## cubic diamond (C), H$_\text{i}$-Mg$_\text{C}$ pair, charge 0, spin 1/2, about Cs symmetry, nucleus: C with 3 C at 1.46 to 1.53 Å and 1 Mg at 1.80 Å, with the most spin, mean of 2 alike
HSE results
smallest-magnitude principal value of the ¹³C hyperfine tensor: 7.16 MHz
intermediate-magnitude principal value of the ¹³C hyperfine tensor: 7.51 MHz
principal ¹³C hyperfine coupling constant of largest magnitude: 125 MHz
part of the ¹³C hyperfine constant a$_{iso}$ due to core-electron spin polarization: -46.3 MHz

## 4H-SiC, Cl$_\text{C}$-Al$_\text{Si}$ pair, 4H polytype, charge -1, spin 1/2, on the hexagonal site of C and the quasi-cubic site of Si, about C1 symmetry, nucleus: C with 4 Si at 1.83 to 1.90 Å, 1.83 Å from the atom with the most spin
HSE results
smallest-magnitude principal value of the ¹³C hyperfine tensor: 24.1 MHz
intermediate-magnitude principal value of the ¹³C hyperfine tensor: 24.4 MHz
principal ¹³C hyperfine coupling constant of largest magnitude: 31.0 MHz
part of the ¹³C hyperfine constant a$_{iso}$ due to core-electron spin polarization: -0.53 MHz